formula & symmetry & method & volume [Å³/atom] \\
\hline
ZnCd2Al3Bi3Te3 & Cm, monoclinic & r2SCAN+D3(BJ)-ATM & 32.0 \\
BaCaBiBr & R-3m, rhombohedral & GGA-PBEsol & 38.2 \\